DFT results

Crystal  Symmetry  Theory  Site-projected magnetic moment of O [μB]
Mn3OF5  C2/m  r2SCAN+U  -0.07